DFT results

According to HSE06, V_O defect in the interface region of a-Al₂O₃ on a-SiO₂ (2.6 Å into the a-Al₂O₃ from interface 1) (remark: one site in one model; shallow levels aren't counted; a nearby site is lower; a lower state of another sort isn't counted; a lower structure may be missing) has a stable charge state at the a-Al₂O₃ VBM of 2 e and a most stable charge state when E_F lies at the CBM of a-Al₂O₃ of 0.00 e.